First-principles data

- ZnCdS2 [Pna21]: PET-OMAD-S+D3(BJ) (machine-learned potential) formation energy -0.77 eV/atom
- HfSn4SSe9, As substituting for Se (site 2 of 9) in a sheet, 1 in 18: mBEEF (remark: doubtful) net spin moment of the cell 0.333 μB, largest spin moment on one atom 0.087 μB
- ZrSe2Br2 [C2/m], Te_Br, 1 out of 12: DFT-LDA net spin moment of the cell 1 μB, largest spin moment on one atom 0.694 μB
- Cu3Au [P63/mmc], Ni_Cu, 1 out of 18: hybrid DFT (HSE06) density of states within about 0.4 eV of the Fermi level 0.245 states/eV per atom